A fluorine-for-oxygen substitution in rutile titanium(IV) oxide (space group P4_2/mnm) was studied in r2SCAN with HSE06 band edges (remark: a further charge may be stable; this method missed its lab check), where its highest stable charge equals 1 e and its lowest stable charge equals 0.00 e.